Simulation summary

crystal; space group; theory; remark; me* [m_e]
ZnRbP; P4/nmm, No. 129; DFT (r2SCAN); -; 0.24
ordered PbMgS1.5Se0.5; R-3m, No. 166; DFT (LDA); doubtful: the cell isn't fully relaxed; 0.32
Nb2HfO7; Pa-3, No. 205; DFT (r2SCAN); -; 0.79
KRbS5; Cm, No. 8; DFT (r2SCAN); -; 0.94
ZnSiSb2; I-42d; DFT-PBEsol; -; 0.15
Sn2BaTe3; P-3m1, No. 164; TM; -; 0.19
Sn2ZrS2Se4; C2/m, No. 12; r2SCAN+rVV10+SOC; -; 0.85
Al4B2N4AsP; Cm, No. 8; TASK; -; 0.32